{"compound": "HgSnSe", "space_group": "Cmme", "system": "+2% biaxial strain in the (001) plane", "method": "rVV10", "remark": "doubtful", "energy relative to the unstrained structure [meV atom⁻¹]": 6.406}
{"compound": "h-BN", "space_group": "P6_3/mmc", "system": "+1.5% [1-100] uniaxial strain, lateral dimensions fixed", "method": "rVV10", "energy relative to the unstrained structure [meV atom⁻¹]": 5.390, "σ_uniaxial (tensile > 0) [GPa]": 12.49}
{"compound": "B1 PbSe", "system": "biaxial ε_∥ = +1.2%, (110) plane", "method": "PET-OMAD-S (machine-learned potential)", "energy relative to the unstrained structure [meV atom⁻¹]": 2.005, "average in-plane normal stress (+ tensile, − compressive) [GPa]": 0.925}
{"compound": "L12 TiAl3", "system": "+4.5% [110]/[001] shear strain", "method": "EAM (force field)", "energy relative to the unstrained structure [meV atom⁻¹]": 7.615, "shear stress [GPa]": 3.248}